Calculated properties

Within BEEF-vdW, YPt2GaGe [P4/nmm, no. 129] is found to have a near-Fermi-level density of states (DOS, window half-width ≈ 0.2 eV) of 0.567 states/eV per atom. Within DFT-r2SCAN, the LaY5As6(010) surface [C2/m, no. 12] (18.5 Å thick film) is found to have a near-Fermi-level density of states (DOS, window half-width ≈ 0.2 eV) of 0.180 states/eV per atom. Sc2IrAl [P4/mmm, no. 123] was studied in DFT-PBEsol, where its near-Fermi-level density of states (DOS, window half-width ≈ 0.2 eV) equals 0.485 states/eV per atom, its average Fermi velocity equals 4.701 10⁵ m/s, its VRH shear modulus G equals 30.16 GPa, its aggregate Young's modulus Y (VRH) equals 83.21 GPa, its elastic constant C11 equals 132.2 GPa and its elastic constant C12 equals 131.1 GPa. Within DFT-HSE06, Ti4RuFe3 [P4/mmm] is found to have a near-Fermi-level density of states (DOS, window half-width ≈ 0.2 eV) of 0.159 states/eV per atom. Within HISS, Ag is found to have a near-Fermi-level density of states (DOS, window half-width ≈ 0.2 eV) of 0.224 states/eV per atom and an average Fermi velocity of 16.85 10⁵ m/s. Ca2LaAg2Ge2 [R-3m] was studied in vdW-DF3-opt2, where its near-Fermi-level density of states (DOS, window half-width ≈ 0.2 eV) equals 0.394 states/eV per atom. A (110) surface slab of Au3Sn2Sb (roughly 13 angstroms thick, using the ordered phase's crystallographic axes, outermost tin atoms replaced by germanium) was studied in DFT-PBEsol (remark: doubtful), where its near-Fermi-level density of states (DOS, window half-width ≈ 0.2 eV) equals 0.411 states/eV per atom. A (110) surface slab of Ni2AgSi (roughly 8 angstroms thick, using the ordered phase's crystallographic axes, outermost silver atoms replaced by gold) was studied in optB86b-vdW, where its near-Fermi-level density of states (DOS, window half-width ≈ 0.2 eV) equals 0.498 states/eV per atom.